Task: estimate the LDA result for a Cu substitutional on Zn in zinc metasilicate (#155) (1 out of 8).
Answer: total spin moment per cell 1 μB and max. atomic spin moment ms 0.588 μB